{"compound": "trigonal MoWAl2N4", "space_group": "P3m1, #156", "system": "2/2 SL", "method": "DFT-LDA", "electronic density of states near the Fermi level (within about 0.4 eV) [states/eV per atom]": 0.573}
{"compound": "GeBrI", "system": "isolated sheet, two monolayers stacked with a 180° twist, iodine above germanium", "method": "GLLB-SC", "theoretical smallest valence-to-conduction band gap at the same k-point [eV]": 3.499}
{"compound": "BiSbSe3", "system": "isolated sheet, bilayer, one layer rotated by 180°, Se directly above Se", "method": "PBE+D3(BJ)", "theoretical smallest valence-to-conduction band gap at the same k-point [eV]": 0.674}
{"compound": "orthorhombic HfSnGeSiO8", "space_group": "Cmmm, #65", "system": "2/2 SL", "method": "PBE0", "theoretical bandgap [eV]": 4.6}
{"compound": "C", "system": "isolated sheet, parallel-stacked bilayer with C in the hollow position", "method": "rSCAN", "remark": "doubtful", "work function [eV]": 4.4}
{"compound": "paraelectric SbSI", "space_group": "Pnma", "method": "vdW-DF-cx", "formation energy from the elements [eV/atom]": -0.7, "lab value": "SbSI (phase not stated): formation enthalpy = -25.4 kcal/mol, or -0.367 eV/atom (vapour pressure measurement)"}
{"compound": "rhombohedral KLiTaNbO6", "space_group": "R3, #146", "system": "2/2 SL", "method": "GGA-PBE", "remark": "doubtful", "hole effective mass (harmonic mean over directions) [m_e]": 1.867}
{"compound": "tetragonal NiPd", "space_group": "P4/nmm, #129", "system": "4/4 SL", "method": "GGA-PBE", "magnetic moment per atom [μB/atom]": 0.5}